Simulation summary

| Compound | Method | Remark | Result |
|---|---|---|---|
| InS(010) on an AlAs(110) substrate | r2SCAN+rVV10 | - | ideal work of separation (W_sep) 1.28 J/m²; minimum interfacial distance 2.23 Å; interface dipole barrier 1.11 eV |
| NdScO₃(101) on a BaZrN₂(001) substrate | r2SCAN+rVV10 | - | ideal work of separation (W_sep) 2.46 J/m²; minimum interfacial distance 2.16 Å; interface dipole barrier 1.24 eV |
| TaC(100) on an YNiSb(100) substrate | r2SCAN+rVV10 | this method failed a lab check: work of separation | ideal work of separation (W_sep) 1.98 J/m² |
| Pm-3n V3Si(111) on P63/mmc InGaO3(0001) | r2SCAN+rVV10 | this method failed a lab check: work of separation | ideal work of separation (W_sep) 3.78 J/m² |
| Fm-3m ThGe(100) on Pm-3m PrB6(111) | r2SCAN+rVV10 | - | ideal work of separation (W_sep) 1.53 J/m²; minimum interfacial distance 2.20 Å; contact potential difference V_CPD -0.20 eV |
| AcBr₃(11-20) on a Ca₄As₂O(001) substrate | r2SCAN+rVV10 | - | ideal work of separation (W_sep) 0.24 J/m²; minimum interfacial distance 2.93 Å; interface dipole barrier 0.53 eV |
| LaRu₂(111) on a TeO₃(01-12) substrate | r2SCAN+rVV10 | this method failed a lab check: work of separation | ideal work of separation (W_sep) 4.57 J/m² |
| ScSi(010) on a PrMg(110) substrate | r2SCAN+rVV10 | - | ideal work of separation (W_sep) 1.62 J/m²; minimum interfacial distance 3.05 Å; contact potential difference V_CPD -0.89 eV |
| F-43m AlSb(110) on Pnma SrTa2O6(001) | r2SCAN+rVV10 | - | ideal work of separation (W_sep) 0.61 J/m²; minimum interfacial distance 1.80 Å; interface dipole barrier 1.34 eV |
| Nb₃Pt(100) on a 4H SiC(11-20) substrate | r2SCAN+rVV10 | this method failed a lab check: work of separation | ideal work of separation (W_sep) 3.78 J/m² |
| LaZn(110) on a WN(0001) substrate | r2SCAN+rVV10 | - | ideal work of separation (W_sep) 4.09 J/m²; minimum interfacial distance 2.05 Å; contact potential difference V_CPD -3.89 eV |
| NbRu(101) on a MgAs₄(103) substrate | r2SCAN+rVV10 | this method failed a lab check: work of separation | ideal work of separation (W_sep) 2.58 J/m² |